We ran RPBE on r2SCAN geometries on Ag_i in NNb (space group P-6m2) (remark: not checked against measurements; a lower, disordered structure isn't counted) and found that its solution energy of Ag relative to bulk Ag is 12.89 eV.